First-principles data

## (101)-oriented alpha-cristobalite SiO2 with a silanol number of 4.9 OH/nm2 (all single silanols), reaction O-H* + Al(iBu)3 → O-Al(iBu)2* + isobutane (first ligand exchange), 1.63 nm² cell
HSE06-D3(BJ)//r2SCAN+rVV10 results
remark: not checked against measurements
reactant adsorption energy (negative if bound): -1.48 eV
E(separated products) − E(separated reactants): -2.61 eV
energy of the separated products relative to the separated reactants for the best site identified: -2.89 eV
ΔE (separated reactants → adsorbed products, before desorption): -2.94 eV
desorption energy E_des of the gaseous product: 0.33 eV